Calculated properties

LAK on r2SCAN geometries predicts that an O atom (bonded to 2 In and 2 Zn; 2.80 Å from the defect) at an O vacancy holding two H (charge 0; as two H on metals; the missing O was bonded to 2 In, 1 Ga and 1 Zn; nearest metals In at 2.0 Å, Ga at 2.3 Å, In at 2.5 Å, Zn at 2.5 Å and Zn at 3.4 Å) in a-InGaZnO$_{4}$ (low density, 4.75 g/cc) (remark: such values missed their lab check; a learned potential made the glass; the sign means little, as η is near 1) has a quadrupole coupling C_Q of ¹⁷O of 1.79 MHz.

DFT-r2SCAN predicts that an O atom (bonded to 1 In and 3 Zn at 1.95 to 2.11 Å) in non-crystalline In–Ga–Zn oxide with [In]:[Ga]:[Zn] = 1:1:2 (defect-free, quenched sample 4) (remark: such values missed their lab check; a learned potential made the glass) has a quadrupole coupling C_Q of ¹⁷O of -2.79 MHz and a field-gradient asymmetry η of 0.27.

HSE06 on r2SCAN geometries gives an O atom (bonded to 1 In and 2 Zn; 3.23 Å from the defect) at an O vacancy holding one H (charge +1; as H on metal; the missing O was bonded to 2 In and 2 Zn; nearest metals Zn at 1.8 Å, Zn at 1.9 Å, In at 2.0 Å, In at 2.6 Å and In at 3.7 Å) in non-crystalline In–Ga–Zn oxide with [In]:[Ga]:[Zn] = 4:2:3 (remark: such values missed their lab check; a learned potential made the glass) a quadrupole coupling C_Q of ¹⁷O of 5.74 MHz.

HSE06 on r2SCAN geometries predicts that an O atom (bonded to 1 In, 1 Ga and 1 Zn; 3.28 Å from the defect) at an O vacancy holding two H (charge +2; as one H on metal and a hydroxyl; the missing O was bonded to 2 Ga and 1 Zn; nearest metals Ga at 1.9 Å, Ga at 2.0 Å, Zn at 2.9 Å, Ga at 3.3 Å and Ga at 3.3 Å) in amorphous In-Ga-Zn oxide (In:Ga:Zn = 1:3:2) (remark: such values missed their lab check; a learned potential made the glass) has a quadrupole coupling C_Q of ¹⁷O of 5.09 MHz.

HSE06 on r2SCAN geometries gives an O atom (bonded to 3 In and 1 Zn; 3.62 Å from the defect) at an O vacancy holding two H (charge +2; as one H on metal and a hydroxyl; the missing O was bonded to 2 In and 2 Zn; nearest metals In at 2.0 Å, Zn at 2.2 Å, In at 2.4 Å, Zn at 2.7 Å and Zn at 3.1 Å) in non-crystalline In–Ga–Zn oxide with [In]:[Ga]:[Zn] = 3:1:1 (remark: such values missed their lab check; a learned potential made the glass) a quadrupole coupling C_Q of ¹⁷O of -2.07 MHz.

DFT-r2SCAN predicts that an O atom (bonded to 2 In and 2 Zn at 1.97 to 2.18 Å) in amorphous In-Ga-Zn oxide (In:Ga:Zn = 5:1:6) (defect-free, quenched sample 2) (remark: such values missed their lab check; a learned potential made the glass) has a quadrupole coupling C_Q of ¹⁷O of -1.47 MHz and a field-gradient asymmetry η of 0.58.

LAK on r2SCAN geometries predicts that an O atom (bonded to 3 Ga at 1.84 to 1.94 Å) in amorphous Ga2O3 (defect-free, quenched sample 3) (remark: such values missed their lab check; a learned potential made the glass) has a quadrupole coupling C_Q of ¹⁷O of 3.76 MHz.